Calculated properties

Q: What does DFT-r2SCAN give for an H atom (of a hydroxyl; nearest O at 0.989 and 1.67 Å; its O has In at 2.13 Å (which has 6 O), In at 2.29 Å (6 O), In at 2.31 Å (5 O)) at interstitial H (charge +1; as a hydroxyl; nearest metals In at 2.3 Å, In at 2.6 Å, In at 2.7 Å, In at 2.7 Å and Ga at 3.0 Å) in a-In-Ga-O (cation ratio In:Ga = 2:1) (remark: such values missed their lab check, which had only other elements; a learned potential made the glass)?
A: The C_Q (e²qQ/h) of ²H is 0.216 MHz and the η (EFG) is 0.06.

Q: What does LAK on r²SCAN geometries give for an H atom (neighbours Ga at 1.61 Å (which has 4 O); nearest O at 2.50 and 2.56 Å) at an O vacancy with one H 2.1 Å away (charge -1; as H on metal; the missing O was bonded to 3 Ga; the metals nearest to the vacant site are Ga at 1.5 Å, Ga at 1.6 Å, Ga at 2.1 Å, Ga at 3.2 Å and Zn at 3.3 Å) in a-Ga-Zn-O (cation ratio Ga:Zn = 5:1) (remark: such values missed their lab check, which had only other elements; a learned potential made the glass; metals trap two of the electrons)?
A: The C_Q (e²qQ/h) of ²H is 0.064 MHz and the η (EFG) is 0.24.